O vacancy with extra NH, near the a-HfO2/a-In2O3 interface, d_int = 0.6 Å (in a-In2O3, from interface #1) by r2SCAN (remark: one site in one model; a lower state of another sort isn't counted; a lower structure may be missing; the passivant doesn't stay bonded at the defect; the defect moves or rebonds away from this site; includes a wider rearrangement of the stack; not checked against measurements) -> defect passivation energy versus isolated N2 and H2 molecules, negative if exothermic, EF at mid-gap of amorphous In2O3 0.42 eV, passivation reaction energy ΔE (reactant NH3, product H2, negative if exothermic), EF at amorphous In2O3 midgap 1.41 eV